Calculated properties

- MnCr2O4 (space group Fd-3m): r2SCAN+U magnetic moment per atom 0.14 μB per atom [expt.: saturation moment per atom 0.166 μB (spinel)]
- Cr2Mn2SiB4 (space group Immm): DFT-r2SCAN (remark: the magnetic order is undecided) magnetic moment per atom 0.45 μB per atom
- Zr5ZnGe3 (space group P6_3/mcm): DFT (LDA) magnetic moment per atom 0.00 μB per atom
- NiPtBe2 (space group Fm-3m): DFT-r2SCAN magnetic moment per atom 0.00 μB per atom
- Bi4AuTe3 (space group R-3m): r2SCAN+D4 magnetic moment per atom 0.00 μB per atom
- Ac3Si6N11 (space group P-42_1m): DFT-r2SCAN magnetic moment per atom 0.00 μB per atom
- Ti12GeW2O32 (space group C2): r2SCAN+rVV10 magnetic moment per atom 0.00 μB per atom
- In2P3N7 (space group Cmc2_1): DFT-r2SCAN magnetic moment per atom 0.00 μB per atom
- ordered CdTe0.5Se0.5 (space group P-4m2): r2SCAN+rVV10 magnetic moment per atom 0.00 μB per atom
- Sn6SiO8 (space group P63mc): DFT-r2SCAN magnetic moment per atom 0.00 μB per atom
- Ba16CuAl6TaSb8S40 (space group Cm): HSEsol magnetic moment per atom 0.00 μB per atom
- LiCoC4O4 (space group P-43m): r2SCAN+rVV10 magnetic moment per atom 0.00 μB per atom